Calculated properties

gas-phase dissociative electron attachment e⁻ + ZrCp2Me → ZrCpMe + Cp⁻ by ωB97M-V//ωB97X-D3(BJ) (remark: not checked against measurements) => Eth (thermochemical, 0 K) 2.99 eV
InGaZnO4 in the amorphous phase, H atom (of a hydroxyl; nearest O at 0.969 and 2.47 Å; its O has Zn at 2.08 Å (which has 4 O), In at 2.22 Å (6 O), Zn at 2.26 Å (5 O)) at interstitial H (charge -1; as a hydroxyl; nearest metals Zn at 2.4 Å, Zn at 2.5 Å, In at 2.6 Å, Zn at 3.0 Å and Ga at 3.4 Å) by LAK on r2SCAN geometries (remark: such values missed their lab check, which had only other elements; a learned potential made the glass; metals trap two of the electrons, and in HSE06 such forms are almost never as stable as charge +1) => ²H quadrupole coupling C_Q (eQV_zz/h) 0.296 MHz, EFG asymmetry parameter η 0.04
H-passivated Si(100)-2×1 (one H on every dimer atom) after H-to-F exchange at an areal density of 3.4 nm⁻², recoil ejection of F from the surface, individual trajectory of fluorine recoiling perpendicularly outward from the very top of the slab, initial kinetic energy 6.824 eV, 1 F–Si bond to the surface, 0 K, 1.18 nm² cell by r2SCAN molecular dynamics => potential energy gained by the system at time 6.76 fs 1.56 eV, potential energy gained by the system at time 14.86 fs 3.23 eV, potential energy gained by the system at time 23.86 fs 4.33 eV, potential energy gained by the system at time 35.86 fs 5.17 eV, potential energy gained by the system at time 50.86 fs 5.66 eV, potential energy gained by the system at time 67.36 fs 5.73 eV
polar orthorhombic (Pca21) ZrO2, clamped to the polar phase's (001) plane at -1% biaxial strain, in its own lowest orientation by r2SCAN+rVV10 (remark: not checked against measurements) => smallest of the three pseudocubic lattice parameters 5.010 angstrom, middle pseudocubic lattice parameter 5.116 angstrom, length of the longest pseudocubic cell edge 5.218 angstrom
bare Ge(100), with buckled dimers (p(2×2)), Cl atom (bonded to Ge of the surface; one of 2 alike) of reacted Cl2 (split into 2 × Cl (on Ge)), coverage 0.78 per nm² by HSE06 ΔSCF on r2SCAN+rVV10 geometries (remark: not checked against measurements; other products may be lower) => chemical shift ΔEb of the chlorine 2p3/2 binding energy relative to chlorine bonded to chlorine in Cl2 vapour -4.87 eV
amorphous SiO2 with 4.1 OH per nm², etch step (*O)SiF3 + HF(g) + H2O(g) → *OH + H2O(g) + SiF4(g) (HF breaking the last Si-O back bond, with H2O as the proton's relay; once the site has reacted with 2 HF), at a site where one Si atom starts bonded to F at 1.56, F at 1.57, F at 1.57, O at 1.60 Å, 1.45 nm² cell by r2SCAN+rVV10 (remark: one patch of a glass that a learned potential made; one site of one small amorphous model; the surface is metastable, as it has a lower form) => bond distance of the new O–H bond in the final state 0.97 angstrom
Ni2Al3 (P-3m1, no. 164), vacancy-mediated Ni self-diffusion jump, migration path of 4.15 Å, initial-to-final site vector (0.33, 0.67, 0.71) in crystal coordinates by r2SCAN + a wind-force scattering model (remark: this method missed its lab check; its sign is often wrong in transition metals; the jump passes through an intermediate minimum) => K (= Z*w·ρ, j ∥ jump direction, negative along the electron flow) -294 μΩ·cm, electron-wind coefficient K = Z*_wind ρ for current along c (negative for a push along the electron flow) -242 μΩ·cm, electron-wind coefficient K, wind effective charge times resistivity, for current perpendicular to c (negative for a force along the electron flow) -409 μΩ·cm
bond scission of adsorbed SiHN(CH3)2 that gives SiN(CH3)2* and H* on molybdenum (111) by harmonic transition-state theory on rev-vdW-DF2 (remark: this method missed its lab check on barriers) => log10 of the forward rate coefficient in s⁻¹ at 200 °C 11.7, log10 of the forward rate coefficient in s⁻¹ at 300 °C 12.0, log10 of the forward rate coefficient in s⁻¹ at 400 °C 12.2, log10(k_rev/s⁻¹) at 300 °C, per site at unit coverages 9.0
amorphous oxide of In and Zn in the atomic ratio 1:3, H atom (neighbours Zn at 1.61 Å (which has 3 O), Zn at 1.66 Å (3 O); nearest O at 2.66 and 2.69 Å) at an O vacancy holding one H (charge +1; as H on metal; the missing O was bonded to 1 In and 3 Zn; nearest metals Zn at 1.7 Å, In at 2.1 Å, Zn at 2.2 Å, Zn at 2.5 Å and Zn at 3.1 Å) by r²SCAN (remark: such values missed their lab check, which had only other elements; a learned potential made the glass) => ²H quadrupole coupling C_Q (eQV_zz/h) 0.090 MHz, EFG asymmetry parameter η 0.09
(110)-oriented W with a (2×1) superstructure of O in threefold hollows (one O per two surface W atoms), reaction MoF6 → MoF5* + F*, 1.13 nm² supercell, gas pressure 10 Pa by transition-state theory on r2SCAN+rVV10 (remark: this method missed its lab check on sticking probabilities; includes a rearrangement of the surface; other bonds change too; the product can fall back, so it assumes a further step that takes 1 s) => common logarithm of the net per-site reaction rate in s⁻¹ at 150 °C, competition from other reactions ignored 2.4, common logarithm of the net per-site reaction rate in s⁻¹ at 250 °C, competition from other reactions ignored 2.0, common logarithm of the net per-site reaction rate in s⁻¹ at 350 °C, competition from other reactions ignored 1.7, common logarithm of the net per-site reaction rate in s⁻¹ at 450 °C, competition from other reactions ignored 1.1
TiN(111) surface with a full O monolayer at bulk-continuation N sites, one in three O present as O-H, reaction Mo(MeCp)(CO)2(NO) → Mo(MeCp)(CO)(NO)* + CO (Mo(MeCp)(CO)2(NO) = dicarbonyl(methylcyclopentadienyl)(nitrosyl)molybdenum), 0.93 nm² supercell by RPBE//r2SCAN+rVV10 (remark: r2SCAN+rVV10 missed its lab check on barriers) => activation barrier from the adsorbed state 2.34 eV, ETS − E(separated reactants) 2.45 eV
reaction Al(EtCp)(CH3)* → Al(EtCp)* + CH3* on Al/Co-terminated CoAl(110) by r2SCAN+rVV10//rev-vdW-DF2 (remark: this method puts whole depositions too far uphill; the slab's lower magnetic state isn't used) => reaction energy relative to isolated adsorbed species, without coadsorbate interactions 0.23 eV